Computed values

compound & case & theory & remark & relative stacking energy (AbA BaB set to zero) [meV per unit cell] \\
\hline
bilayer of H-WSTe (Te-W-S from the bottom) on H-WSTe (S-W-Te from the bottom) in AbA CbC stacking & stacking notation starts at the bottom, capitals mark anions & HSE06-D3(BJ) on r²SCAN+rVV10 geometries & not checked against measurements; sensitive to the layer spacing, which this method didn't relax & 94.33 \\